## N solute at the Σ7(321)[-111] STGB of fcc Ir, one solute atom per 0.83 nm²
DFT (r2SCAN) results
remark: not checked against measurements
free surface segregation energy of an interstitial solute relative to bulk Ir, solute left in place on cleaving (< 0 when bound): -3.17 eV

## isolated neutral Cu–Ge atom pair, lowest electronic state found, head-on collision, by centre-of-mass energy
scalar-relativistic PBE0 results
remark: not checked against measurements
minimum interatomic separation R_min in a collision at 1 eV: 1.717 Å
minimum interatomic separation R_min in a collision at 3 eV: 1.624 Å
minimum interatomic separation R_min in a collision at 10 eV: 1.445 Å
minimum interatomic separation R_min in a collision at 30 eV: 1.232 Å
minimum interatomic separation R_min in a collision at 100 eV: 0.995 Å
minimum interatomic separation R_min in a collision at 300 eV: 0.785 Å

## reaction WCl₄Br(g) → WCl₃Br(g) + Cl(g)
B2GP-PLYP-D3(BJ)//ωB97X-D3(BJ) results
remark: not checked against measurements
D_0: 2.87 eV

## In-Ga-O in the amorphous phase (In:Ga at. ratio 1:1), Ga atom (bonded to 5 O at 1.82 to 2.17 Å), defect-free, quenched sample 2
HSE06 on r²SCAN geometries results
remark: such values missed their lab check; a learned potential made the glass
⁷¹Ga NMR quadrupolar coupling parameter C_Q: -13.5 MHz